{"formula": "NaCl-type BaTe", "xc": "G0W0 from r2SCAN", "computed band gap by G0W0 [eV]": 3.02}
{"formula": "NaLiCdGeS4", "sg": "Pc", "case": "(010) surface, against: water", "xc": "band alignment (HSE06, as a correction to r2SCAN+rVV10)", "margin for making hydrogen at pH 7 by HSE06 [eV]": 1.39, "margin for making oxygen at pH 7 by HSE06 [eV]": 0.75, "limiting margin for splitting neutral water by HSE06 at the most stable face [eV]": 0.75}
{"formula": "orthorhombic GaOF", "sg": "Pmmn", "xc": "r2SCAN+rVV10", "bulk modulus [GPa]": 81}
{"formula": "tetragonal SnGe₂O₆", "sg": "P4₂/mnm", "xc": "HSE06 hybrid DFT", "net moment [μB/atom]": 0.00}
{"formula": "triclinic VTi₄Th₂Ca₂RbO₁₆", "sg": "P-1", "xc": "r2SCAN meta-GGA", "net moment [μB/atom]": 0.00}
{"formula": "monoclinic Al₂Ga₄AuAg₂Li₃O₁₂", "sg": "C2/m", "xc": "r2SCAN meta-GGA", "energy above competing phases [meV/atom]": 22}
{"formula": "triclinic Ga₂Cu₂GeSiS₈", "sg": "P1", "xc": "HSE06 hybrid DFT", "computed band gap [eV]": 3.10}
{"formula": "monoclinic strontium magnesium beryllium nitride (Sr₃Mg₄Be₂N₆)", "sg": "C2/m", "xc": "r2SCAN meta-GGA", "net moment [μB/atom]": 0.00}